First-principles data

Formula & Symmetry & Case & Functional & Density of states within about 0.4 eV of the Fermi level [states/eV per atom] \\
\hline
AsP & R-3m & tellurium on the phosphorus site (Te$_{P}$), 1 in 26 & r2SCAN+D3(BJ) & 0.213 \\